rVV10 gives P substituting for S (site 1 of 3) in Pt3TeS3Se2 in P3m1 (1 in 12) a density of states within about 0.4 eV of the Fermi level of 0.265 states/eV per atom.

hybrid DFT (HSE06) predicts that the LaIr<sub>2</sub>GaGe (100) surface in P4/nmm (t<sub>film</sub> = 6.3 Å) has a work function of 3.91 eV.

DFT (r2SCAN) gives the (110) surface of Al2GeTe in I-42d (6.3 Å film) a computed band gap of 0.18 eV.

DFT (r2SCAN) gives a freestanding sheet of Hf<sub>3</sub>SnSe<sub>6</sub>Te<sub>2</sub> a density of states within about 0.4 eV of the Fermi level of 0.141 states/eV per atom.

DFT (r2SCAN) gives a freestanding sheet of MgMn<sub>2</sub>Cl<sub>6</sub> in C2/m (1-layer-thick film) (remark: not the ground state) a largest spin moment on one atom of 4.569 μB.

HISS gives the LiYCu<sub>2</sub>P<sub>2</sub> (10-10) surface in P-3m1 (t<sub>film</sub> = 3.4 Å) (remark: doubtful) a computed band gap of 0.26 eV.

DFT-PBEsol predicts that the RhPt<sub>8</sub>Pd<sub>2</sub> (100) surface in C2/m (t<sub>film</sub> = 13.6 Å) has a density of states within about 0.2 eV of the Fermi level of 1.811 states/eV per atom.

DFT (LDA) gives Sc<sub>3</sub>Ru<sub>2</sub>Cu in P4/mmm (remark: doubtful: it includes the strain energy of another functional's geometry) a formation energy of -0.49 eV/atom.

hybrid DFT (HSE06) predicts that substitutional Al on the Ge site (Al<sub>Ge</sub>) in GeCr<sub>2</sub>VSe<sub>6</sub> in R3 (1 of 4 replaced) has a density of states within about 0.4 eV of the Fermi level of 0.109 states/eV per atom, a spin polarisation near the Fermi level of -46.59 %, a net spin moment of the cell of 31 μB and a largest spin moment on one atom of 3.162 μB.

GAM predicts that substitutional W on the Pd site (W<sub>Pd</sub>) in C11b Ti<sub>2</sub>Pd (doped with 20% tungsten) has a density of states within about 0.4 eV of the Fermi level of 1.093 states/eV per atom.

r²SCAN+D3(BJ) gives TaW<sub>2</sub>S<sub>4</sub>Se<sub>2</sub> in Cm a density of states within about 0.4 eV of the Fermi level of 0.281 states/eV per atom.

hybrid DFT (HSE06) gives the (100) surface of In2AlPAs2 in I-4m2 (4.2 Å film) an ionization energy of 5.71 eV.

DFT-PBEsol predicts that ScBi<sub>2</sub>SeS<sub>3</sub>Cl in Cm has a formation energy of -0.98 eV/atom.

r²SCAN+D4 gives Sb substituting for Se in NaSe in P63/mmc (1 in 16) a net spin moment of the cell of 1 μB and a largest spin moment on one atom of 0.281 μB.

BEEF-vdW predicts that BaPt<sub>2</sub>Zn<sub>2</sub> in I4/mmm has a density of states within about 0.2 eV of the Fermi level of 0.363 states/eV per atom.

vdW-DF-cx gives a neutral vacancy on the In sublattice (V<sub>In</sub>) (12-fold site) in Sr<sub>2</sub>IrAuIn<sub>4</sub> in Amm2 (32-atom cell, chemical potentials of the pure elements) (remark: doubtful: it includes the strain energy of another functional's geometry) a formation energy of 1.91 eV.